Calculated properties

At the r2SCAN+rVV10 level, a three-Ga-backed As dangling-bond trap near the HfO₂-on-GaAs(110) interface (1.2 Å into the GaAs from interface 2, the lower (110) face of GaAs against HfO2, total charge 0, reaction: As• + H2O → As-OH + H) (remark: one path at one site in one model; the released atom ends up bonded, not free; an end point may not be fully relaxed; the end is hardly a minimum; not checked against measurements) shows a final-state energy on the reaction path, measured from the unreacted neutral dangling bond and isolated H₂O of 1.11 eV.